compound; space group; theory; result
Sc3NiPd2Ga3; P-62m; r2SCAN; "Sc 3d PDOS per atom integrated over occupied states 1.8; mean energy of the filled scandium 3d states measured from the Fermi level -2.17 eV; Ni 3d PDOS per atom integrated over occupied states 8.9; mean energy of the filled nickel 3d states measured from the Fermi level -1.89 eV; Pd 4d PDOS per atom integrated over occupied states 9.2; mean energy of the filled palladium 4d states measured from the Fermi level -3.77 eV"
SrTeO3·H2O; P21/c; r2SCAN+rVV10; "H 1s PDOS per atom integrated over occupied states 0.4; VBM-referenced center of mass of the occupied H 1s partial DOS -6.70 eV; Te 5s PDOS per atom integrated over occupied states 1.3; VBM-referenced center of mass of the occupied Te 5s partial DOS -7.56 eV; Te 5p PDOS per atom integrated over occupied states 2.0; VBM-referenced center of mass of the occupied Te 5p partial DOS -3.55 eV"